Simulation summary

Q: What does GAM give for Mn3 Ru1 [Pm-3m, #221] (remark: doubtful)?
A: The bulk modulus is 267 GPa.

Q: What does LDA give for Au1 O4 Sr2 [I4/mmm, #139]?
A: The bulk modulus is 137 GPa.